Calculated properties

Calculations on n-type conduction in BiSb₃Te₆ (space group R3̄m, #166) with HSE06 + spin-orbit coupling yield a maximum PF/τ at 600 K of 14 ×10¹⁰ W/(m K² s) and a maximum PF/τ at 900 K of 26 ×10¹⁰ W/(m K² s).
With r2SCAN + spin-orbit coupling, we obtain for holes in Sr₂LaNbO₆ (space group P2₁/c, #14) (remark: The holes are so heavy that they may hop rather than move in bands, which the calculation assumes) a maximum PF/τ at 300 K of 15 ×10¹⁰ W/(m K² s), a maximum PF/τ at 600 K of 19 ×10¹⁰ W/(m K² s) and a maximum PF/τ at 900 K of 20 ×10¹⁰ W/(m K² s).